Calculated properties

Formula  Symmetry  System  Functional  Result
monoclinic CaFeCl6  C2/c, monoclinic  -  HSE06  theoretical least direct gap 1.62 eV
InVO4  Cmcm  on the r2SCAN structure  G0W0@r2SCAN  theoretical least direct gap 5.18 eV
tetragonal Zr2Ni2InBi  I-42d, tetragonal  -  GW (G0W0@r2SCAN)  theoretical least direct gap 0.62 eV; theoretical band gap with spin-orbit coupling 0.62 eV; theoretical least direct gap with spin-orbit coupling 0.62 eV
monoclinic AgZn2GaSe4  Pm, monoclinic  -  GW (G0W0@HSE06)  theoretical least direct gap 1.13 eV